DFT results

* Nb2CoSb (P21/m): DFT-r2SCAN mean first-shell distance ⟨R⟩ for the Nb site 2.566 angstrom